Task: estimate the WC result for gamma-TaNO (-4.5% [001] uniaxial strain).
Answer: strain energy per atom 23.10 meV/atom and uniaxial stress (tension positive) -11.57 GPa

Q: What does r2SCAN give for Ba2BiNbO6 [R-3] (+2% biaxial strain in the (0001) plane, other dimensions held)?
A: The strain energy per atom is 12.05 meV/atom and the average of the two in-plane principal stresses (tension taken as positive) is 5.822 GPa.

Q: What does PBEsol give for LaAuSe$_{2}$ [Pnnm, orthorhombic] (-4.5% biaxial (010) strain at constant perpendicular cell length)?
A: The strain energy per atom is 34.18 meV/atom and the average of the two in-plane principal stresses (tension taken as positive) is -4.936 GPa.

Q: What does PBEsol give for CsBi$_{2}$F$_{7}$ [Cmmm, orthorhombic] (+1.5% [001] uniaxial strain)?
A: The strain energy per atom is 1.775 meV/atom and the uniaxial stress (tension positive) is 1.940 GPa.

Task: estimate the SevenNet-l3i5 (machine-learned potential) result for Sr$_{3}$Ga$_{3}$Ge$_{2}$SbO$_{14}$ [P321, trigonal] (+1.5% equibiaxial strain in (0001)).
Answer: strain energy per atom 2.843 meV/atom and average of the two in-plane principal stresses (tension taken as positive) 2.117 GPa

Q: What does SevenNet-0 (machine-learned potential) give for hexagonal YSi$_{2}$ (+3.6% [1$\bar{1}$00] uniaxial strain)?
A: The strain energy per atom is -0.875 meV/atom and the uniaxial stress (tension positive) is -0.245 GPa.

Q: What does PBEsol give for FrLi3S2 [P-3m1] (-2% biaxial strain in the (10-10) plane)?
A: The strain energy per atom is 1.020 meV/atom and the average of the two in-plane principal stresses (tension taken as positive) is -0.258 GPa.

Q: What does CHGNet 0.3.0+D3(BJ) (machine-learned potential) give for stannite Cu2ZnGeSe4 [I-42m] (+5.4% shear strain between [001] and [100])?
A: The strain energy per atom is 1.529 meV/atom and the shear stress is 0.425 GPa.

Task: estimate the PBEsol result for TiSi$_{4}$C$_{5}$ [I$\bar{4}$, tetragonal] (+3.6% biaxial (001) strain at constant perpendicular cell length).
Answer: strain energy per atom 38.22 meV/atom and average of the two in-plane principal stresses (tension taken as positive) 14.63 GPa

Task: estimate the bond-order (force field) result for Cd$_{6}$Te$_{5}$Se [Cm, monoclinic] (+2.25% equibiaxial strain in (010)).
Answer: strain energy per atom 6.744 meV/atom and average of the two in-plane principal stresses (tension taken as positive) 1.449 GPa

Q: What does SevenNet-0 (machine-learned potential) give for NaInSnF$_{6}$ [P312, trigonal] (+1% biaxial (0001) strain at constant perpendicular cell length)?
A: The strain energy per atom is 0.710 meV/atom and the average of the two in-plane principal stresses (tension taken as positive) is 0.594 GPa.

Task: estimate the PBEsol result for Mg4TeSe3 [Pm-3m] (+1% biaxial strain in the (111) plane).
Answer: strain energy per atom 1.594 meV/atom and average of the two in-plane principal stresses (tension taken as positive) 1.201 GPa

Task: estimate the SevenNet-0+D3(BJ) (machine-learned potential) result for dehydroxylated pyrophyllite (Al$_{2}$Si$_{4}$O$_{11}$) [P$\bar{1}$, triclinic] (+2.25% biaxial (001) strain at constant perpendicular cell length).
Answer: strain energy per atom 12.25 meV/atom and average of the two in-plane principal stresses (tension taken as positive) 6.787 GPa

Q: What does r2SCAN give for KCuCl$_{2}$ [R$\bar{3}$m, rhombohedral] (-1% equibiaxial strain in (0001))?
A: The strain energy per atom is 0.215 meV/atom and the average of the two in-plane principal stresses (tension taken as positive) is -0.098 GPa.

Q: What does r2SCAN give for Sr$_{2}$CaGaN$_{3}$ [P4/mmm, tetragonal] (under +5.4% shear between [110] and [001])?
A: The strain energy per atom is 5.480 meV/atom and the shear stress is 1.775 GPa.

Task: estimate the MS0 result for Cu2O [Pn-3m] (+1.5% uniaxial strain along [110]).
Answer: strain energy per atom 0.290 meV/atom and uniaxial stress (tension positive) 0.563 GPa

Task: estimate the PET-MAD-S 1.6 (machine-learned potential) result for LaNi$_{2}$P$_{2}$ [I4/mmm, tetragonal] (+2% biaxial (001) strain at constant perpendicular cell length) (remark: doubtful: it relaxed to a cell whose proportions differ from the given one's by over 8%).
Answer: strain energy per atom 10.46 meV/atom and average of the two in-plane principal stresses (tension taken as positive) 5.035 GPa

Task: estimate the vdW-DF2 result for ZnAl$_{2}$SnO$_{6}$ [P$\bar{3}$m1, trigonal] (+0.8% equibiaxial strain in (0001)).
Answer: strain energy per atom 1.414 meV/atom and average of the two in-plane principal stresses (tension taken as positive) 2.364 GPa

Q: What does MACE-MPA-0 (machine-learned potential) give for Ba$_{3}$Lu$_{2}$O$_{7}$ [I4/mmm, tetragonal] (-1% equibiaxial strain in (110))?
A: The strain energy per atom is 1.544 meV/atom and the average of the two in-plane principal stresses (tension taken as positive) is -1.447 GPa.

Task: estimate the PBEsol result for BaCaS2 [R-3m] (-0.8% biaxial strain in the (0001) plane).
Answer: strain energy per atom 1.017 meV/atom and average of the two in-plane principal stresses (tension taken as positive) -0.711 GPa

Q: What does PBEsol give for ordered Mg$_{0.25}$Zn$_{0.75}$Se$_{0.5}$Te$_{0.5}$ [P3m1, trigonal] (-3.6% biaxial (0001) strain at constant perpendicular cell length)?
A: The strain energy per atom is 26.65 meV/atom and the average of the two in-plane principal stresses (tension taken as positive) is -4.894 GPa.

Task: estimate the AM05 result for ordered LiTa$_{0.5}$Nb$_{0.5}$O$_{3}$ [Amm2, orthorhombic] (+1% equibiaxial strain in (001)).
Answer: strain energy per atom 1.061 meV/atom and average of the two in-plane principal stresses (tension taken as positive) 1.319 GPa

Task: estimate the vdW-DF2 result for L12 Pd3Sn [Pm-3m] (+1.2% biaxial strain in the (001) plane).
Answer: strain energy per atom 1.731 meV/atom and average of the two in-plane principal stresses (tension taken as positive) 1.417 GPa

Q: What does PET-MAD-S 1.6 (machine-learned potential) give for ordered Hf$_{0.5}$Ti$_{0.5}$SiS$_{4}$ [I$\bar{4}$m2, tetragonal] (-1.5% [100] uniaxial strain)?
A: The strain energy per atom is 1.542 meV/atom and the uniaxial stress (tension positive) is -1.664 GPa.